Al3 Hf2 in P4/m; r2SCAN; 16 component of the elastic stiffness tensor in Voigt notation: -4.6 GPa
C2H4CuN8O2 in P-1; r2SCAN+rVV10; 11 component of the elastic stiffness tensor in Voigt notation: 63.3 GPa; 12 component of the elastic stiffness tensor in Voigt notation: 27.6 GPa; 13 component of the elastic stiffness tensor in Voigt notation: 33.5 GPa; 22 component of the elastic stiffness tensor in Voigt notation: 98.6 GPa; 23 component of the elastic stiffness tensor in Voigt notation: 46.3 GPa; 33 component of the elastic stiffness tensor in Voigt notation: 59.1 GPa
Ce1 In1 Pt4 in F-43m; r2SCAN; 11 component of the elastic stiffness tensor in Voigt notation: 245 GPa; 12 component of the elastic stiffness tensor in Voigt notation: 144 GPa; 44 component of the elastic stiffness tensor in Voigt notation: 81.6 GPa
Ni2 Rh7 Sr3 in R-3m; r2SCAN; 11 component of the elastic stiffness tensor in Voigt notation: 193 GPa; 12 component of the elastic stiffness tensor in Voigt notation: 95.4 GPa; 13 component of the elastic stiffness tensor in Voigt notation: 88.5 GPa; 33 component of the elastic stiffness tensor in Voigt notation: 214 GPa; 44 component of the elastic stiffness tensor in Voigt notation: 44.9 GPa; 14 component of the elastic stiffness tensor in Voigt notation: 8.5 GPa
Bi2 Ir1 O8 Sc1 in Cmmm; r2SCAN; 11 component of the elastic stiffness tensor in Voigt notation: 295 GPa; 12 component of the elastic stiffness tensor in Voigt notation: -20.0 GPa; 13 component of the elastic stiffness tensor in Voigt notation: 141 GPa; 22 component of the elastic stiffness tensor in Voigt notation: 264 GPa; 23 component of the elastic stiffness tensor in Voigt notation: 92.8 GPa; 33 component of the elastic stiffness tensor in Voigt notation: 291 GPa
Ga4 Ta3 Zr2 in P21/c; r2SCAN; 44 component of the elastic stiffness tensor in Voigt notation: 90.1 GPa; 55 component of the elastic stiffness tensor in Voigt notation: 89.4 GPa; 66 component of the elastic stiffness tensor in Voigt notation: 105 GPa; 15 component of the elastic stiffness tensor in Voigt notation: 5.1 GPa; 25 component of the elastic stiffness tensor in Voigt notation: -1.4 GPa; 35 component of the elastic stiffness tensor in Voigt notation: -5.9 GPa
Ir1 Zn3 Zr4 in Pmmm; r2SCAN; 11 component of the elastic stiffness tensor in Voigt notation: 153 GPa; 12 component of the elastic stiffness tensor in Voigt notation: 116 GPa; 13 component of the elastic stiffness tensor in Voigt notation: 126 GPa; 22 component of the elastic stiffness tensor in Voigt notation: 201 GPa; 23 component of the elastic stiffness tensor in Voigt notation: 56.8 GPa; 33 component of the elastic stiffness tensor in Voigt notation: 223 GPa
Nb2 Sc1 Zn6 in P6/mmm; r2SCAN; 11 component of the elastic stiffness tensor in Voigt notation: 243 GPa; 12 component of the elastic stiffness tensor in Voigt notation: 68.3 GPa; 13 component of the elastic stiffness tensor in Voigt notation: 73.4 GPa; 33 component of the elastic stiffness tensor in Voigt notation: 212 GPa; 44 component of the elastic stiffness tensor in Voigt notation: 83.8 GPa